DFT results

Formula	Symmetry	Method	Electrons per atom (filled shells, H 1s)	Band centre from the valence band top (filled shells, H 1s) [eV]
C8H4Cu3N7	C2/c	r2SCAN+rVV10	0.6	-6.85